Computed values

## ferroelectric LiNbO<sub>3</sub>, Pt interstitial defect
DD-RSH-CAM results
remark: a lower state may be missing; spin-orbit coupling matters here, and is left out; less sure for a partly filled d or f shell; this method missed its lab check
E(0/2-) - E<sub>VBM</sub>: 5.17 eV
E<sub>CBM</sub> - E(0/2-): 1.03 eV

## 4H-SiC (space group P63mc), Al on Si's site next to F on C's site, in its lowest form at each charge
HSE06 hybrid DFT results
remark: not checked against measurements
(+2/0) charge transition level above the VBM at -1.5% hydrostatic volume change: 1.468 eV
(+2/0) charge transition level above the VBM at +1.5% hydrostatic volume change: 1.461 eV
thermodynamic transition level ε(+2/0) relative to the valence band maximum under -2% biaxial strain in the (001) plane: 1.279 eV
thermodynamic transition level ε(+2/0) relative to the valence band maximum under +2% biaxial strain in the (001) plane: 1.437 eV
defect level E(+2/0) − E<sub>v</sub> in the most stable orientation, uniaxially stressed along [100] to -1% strain: 1.342 eV
defect level E(+2/0) − E<sub>v</sub> in the most stable orientation, uniaxially stressed along [100] to +1% strain: 1.434 eV

## amorphous gallium-zinc oxide (2:1 Ga:Zn), Zn atom (bonded to 3 O; 3.86 Å from the defect) at interstitial H (charge -1; as a hydroxyl; nearest metals Ga at 2.5 Å, Ga at 2.7 Å, Ga at 3.1 Å, Ga at 3.3 Å and Ga at 3.3 Å)
LAK on r²SCAN geometries results
remark: such values missed their lab check; a learned potential made the glass; metals trap two of the electrons; includes a lasting rearrangement of the glass
nuclear quadrupole coupling constant C_Q of ⁶⁷Zn: 46.3 MHz

## V_O defect in the interface region of a-La<sub>2</sub>O<sub>3</sub> on a-SiO<sub>2</sub>, within a-La<sub>2</sub>O<sub>3</sub>, 1.8 Å beyond interface 1, first shell of 4 La
TASK results
remark: one site in one model; a metastable level in HSE06; the glass itself may hold the carrier; the defect moves or rebonds away from this site; a nearby site is lower; a lower state of another sort isn't counted; not converged with the cell's size; a lower structure may be missing; the same calculation in HSE06 missed its lab check
E<sub>t</sub> − E<sub>v</sub> (+2/+1), a-La<sub>2</sub>O<sub>3</sub>: 4.38 eV

## amorphous indium gallium zinc oxide with an atomic ratio of In:Ga:Zn = 10:1:1, In atom (bonded to 5 O at 2.11 to 2.26 Å), no defects, quench #5
r2SCAN meta-GGA results
remark: such values missed their lab check, which had only other elements; a learned potential made the glass
indium-115 quadrupolar coupling C_Q: 147 MHz
EFG tensor asymmetry: 0.08

## α-cristobalite SiO2(101) with 4.9 single silanols per nm², C atom (bonded to H, 2 C and Sc; C-C 1.42 Å, C-Sc 2.46 Å; one of 8 alike) of intact adsorbed Sc(MeCp)3, coverage 0.61 per nm²
HSE06 ΔSCF on r²SCAN+rVV10 geometries results
remark: not checked against measurements; partly dissociated, with a bond stretched by over 18%
core-level C 1s binding-energy shift (relative to C bonded to H, 2 C and Sc in gaseous Sc(MeCp)3, a mean over 8 such atoms): -0.16 eV

## amorphous In-Ga oxide (In:Ga = 1:5), Ga atom (bonded to 5 O at 1.82 to 2.34 Å), defect-free, quenched sample 4
HSE06 on r²SCAN geometries results
remark: such values missed their lab check; a learned potential made the glass; the sign means little, as η is near 1
⁷¹Ga C_Q: 29.3 MHz

## bilayer of GaSe-type Ga2SSe (Se-Ga-Ga-S from the bottom) on PtSe2 sliding from AbC AccA to AbC BaaB stacking, site letters run upward, cations lowercase and anions uppercase, layers constrained to equal in-plane lattice constants
DFT-LDA results
remark: not checked against measurements; the LDA lacks long-range dispersion
interlayer binding energy (in AbC BaaB stacking): 11.27 meV/Å²

## amorphous ZrO<sub>2</sub> on an amorphous SiO<sub>2</sub> substrate, Zr atom (bonded to 7 O at 2.01 to 2.60 Å; 3.0 Å from the defect's centre; 0.8 Å into the amorphous ZrO2 from the interface) at an O vacancy (charge 0; 2.8 Å into the amorphous ZrO2 from the interface) in a stack
HSE06 ΔSCF results
remark: atoms' shifts narrowly missed their lab check; one small model of the interface; includes a wider rearrangement of the stack; atoms move off their sites
Zr 3d core-level shift with respect to the mean binding energy in the interior of a-ZrO<sub>2</sub> without the defect: -2.06 eV

## periclase (MgO), B on the O site, neutral defect with 3 unpaired electrons
PBEsol (partly with r²SCAN force constants) + T-matrix and Boltzmann transport results
remark: the same calculation in r2SCAN missed its lab check; leaves out scattering by the defect's spin or reorientation
defect density threshold for 10% suppression of κ<sub>ph</sub> at T = 300 K: 5.7e+19 cm^-3

## slab of Si(100)-(2×1) with the dimer atoms capped by one OH each along one side of the row and one H each along the other, and 3.4 OH per nm² subsequently exchanged for F, recoil ejection of SiF from the surface, SiF with 3 Si-Si bonds to the surface given 8.666 eV of translational energy straight out along the normal, its Si starting 1.51 Å under the highest atom, single run in a 1.18 nm² cell at 0 K
r²SCAN molecular dynamics results
sphere-integrated magnetic moment on the SiF fragment after 8.8 fs: 0.00 μB
sphere-integrated magnetic moment on the SiF fragment after 19.3 fs: 0.00 μB
sphere-integrated magnetic moment on the SiF fragment after 29.8 fs: 0.00 μB
sphere-integrated magnetic moment on the SiF fragment after 44.8 fs: 0.00 μB
sphere-integrated magnetic moment on the SiF fragment after 61.3 fs: 0.00 μB
sphere-integrated magnetic moment on the SiF fragment after 79.3 fs: 0.00 μB

## Mo (space group Im-3m), gallium impurity atom on the (110) facet, Ga adatom at the step of unreconstructed vicinal (5 4 -1), 11.5 Å wide terraces, one Ga every 8.1 Å along the [1-11] step direction
DFT (PBEsol) results
remark: converged only to about 0.04 eV
ΔΦ relative to the clean surface: 0.05 eV

## interstitial O near the interfaces of ZrO<sub>2</sub> over SiO<sub>2</sub> on Si(001), 0.2 Å into the amorphous SiO2 from interface 3, the second interface of SiO2 with ZrO2, bonded to 1 O + 2 Zr at charge 0, bonded to 2 Zr at charge -2
HISS results
remark: one site in one model; shallow levels aren't counted; the defect moves or rebonds away from this site; its depth differs with its charge
stable charge q for E<sub>V</sub> ≤ E<sub>F</sub> ≤ E<sub>C</sub> of Si: -2 e

## hydroxylated monoclinic HfO2(001), with 7.6 bridging OH per nm², reaction O-H* + (O)2GaMe* → (O)3Ga* + CH4 (later ligand exchange; following O-H* + GaMe3 → O-GaMe2* + CH4 and then O-H* + O-GaMe2* → (O)2GaMe* + CH4; the grafted Ga is bonded to three O of the surface), 1.06 nm² cell
HSE06-D3(BJ)//r²SCAN+rVV10 results
computed pre-reaction bandgap of the thin slab with surface states included: 5.86 eV
vacuum-aligned highest occupied eigenvalue of the initial slab: -7.63 eV
slab LUMO energy relative to vacuum before the reaction step: -1.77 eV
computed transition-state bandgap of the thin slab with surface states included: 5.24 eV

## F-transfer step from adsorbed OCFO to the Ir(100) surface, OCFO* → CO<sub>2</sub>* + F*
RPBE//rev-vdW-DF2 results
remark: the saddle is mainly another motion than the bond's breaking
forward activation barrier from the adsorbed reactant: 0.88 eV

## bare Rh(111), C atom (in C5H7CuO2; bonded to O and 2 C; one of 2 alike) of the adsorbed product of the step Cu(acac)2 → Cu(acac)* + acac*, coverage 1.01 per nm²
r²SCAN ΔSCF on r²SCAN+rVV10 geometries results
remark: its lab check passed, but had no case like this; the product may have lower forms
C 1s core-level binding energy relative to E<sub>F</sub> (calibrated against one experimental peak): 285.95 eV

## Co (space group P6<sub>3</sub>/mmc), ledge along [0001] on the (10-10)-oriented surface, monolayer-high step on the unreconstructed (6-1-50) vicinal surface, 13.5 Å wide terraces with closely spaced top two planes, PBEsol minimum-energy edge termination with 7-fold coordinated Co as its least coordinated atom
r²SCAN+rVV10 on rescaled PBEsol geometries results
remark: such dipoles came out smaller than the few measured ones
step dipole per period along the edge (positive values lower the work function): 0.144 D

## Co<sub>2</sub>PdTa<sub>4</sub>Se<sub>12</sub> (space group C2/m), at the r2SCAN equilibrium geometry, lattice constants ordered b < a < c
r²SCAN+SOC + Boltzmann transport with a constant mean free path results
remark: the same calculation in r2SCAN missed its lab check; without dispersion, so weakly bound layers or chains may lie too far apart; its Fermi surface is small, so slight doping could change this greatly; may not be converged; so anisotropic that a polycrystal's value can lie far from the mean; numerically unsure, as it hardly conducts in one direction
apparent carrier concentration from the magnitude of the mean Hall coefficient at 295 K: 0.0628 ×10²² cm⁻³

## amorphous In<sub>2</sub>O<sub>3</sub>, mean spectrum of 8 random O atoms, quenched, defect-free, sample ID 5, 1 eV broadening applied, energy calibrant: measured ZnO peak
LAK with a full core hole on r²SCAN geometries results
remark: such values missed their lab check; a learned potential made the glass
O K-edge onset energy (σ = 0.25 Mb): 531.37 eV
O K-edge XAS centroid (528–548 eV): 538.17 eV
X-ray absorption peak energy E<sub>p</sub> (O K edge, 1st of 2 peaks): 533.3 eV
absorption peak position E<sub>peak</sub> at the O K edge (peak 2 of 2): 537.6 eV

## BP (space group F-43m), [110] tensile deformation with full transverse and shear relaxation
r2SCAN meta-GGA results
remark: not checked against measurements; approximate; only a few wavevectors were tested
true stress at the onset of the first instability (soft phonon mode): 42.9 GPa
nominal tensile strain at the onset of instability: 21.5 %

## amorphous indium gallium zinc oxide with an atomic ratio of In:Ga:Zn = 3:2:1, Ga atom (neighbours O at 1.81, 1.82, 1.82 and 2.01 Å; nearest metal In at 2.85 Å; 2.9 Å from the defect) at an O vacancy (charge +2; the missing O was bonded to 1 In, 2 Ga and 1 Zn; nearest metals Zn at 2.4 Å, Ga at 2.5 Å, In at 2.8 Å, Ga at 2.9 Å and Ga at 3.5 Å)
r2SCAN meta-GGA results
remark: not checked against measurements; a learned potential made the glass; without the cell's charged background, about 0.2 eV higher per unit of positive charge; with the core hole its sign may differ
initial-state gallium 1s core-electron binding energy minus its mean value in the film without defects: 0.57 eV
Ga 1s binding energy shift in the initial-state approximation, relative to the same atom without the defect: 0.42 eV

## monoclinic Ga<sub>2</sub>O<sub>3</sub>, pair made of Fe on the Ga site and Zn on the Ga site, charge +2, spin 3, on the Ga site with 4 O at a mean 1.84 Å and the Ga site with 6 O at a mean 2.00 Å, about C1 symmetry, nucleus: Ga with 4 O at 1.82 to 1.87 Å, 6.59 Å from the atom with the most spin
HSE06 hybrid DFT results
remark: the ground state is unsure; the isotropic part lacks core polarization
⁶⁹Ga isotropic hyperfine coupling: -10.9 MHz
⁶⁹Ga anisotropic hyperfine parameter b (A∥ = a + 2b): 0.18 MHz

## Mo<sub>3</sub>Al (space group Pm-3n), vacancy-assisted Co migration, substitutional on the Mo site, paired with V_Mo
RPBE on r²SCAN geometries results
μ(Co) in the lowest-energy state: 0 μB

## gas-phase protolysis MoHCp2I + HI → MoCp2I2 + H2
ωB97X-D3(BJ) results
activation entropy at 298 K and 1 bar relative to the separated reactants on the singlet surface: -134.0 J/(mol K)
ΔZPVE from the separated reactants to the singlet TS: 1.0 kJ/mol